Calculated properties

Crystal  Space group  Theory  Remark  Alloy formation energy referenced to the Im-3m phases of vanadium and chromium [meV/atom]
cubic V3Cr  #225  PBEsol  doubtful  -33.98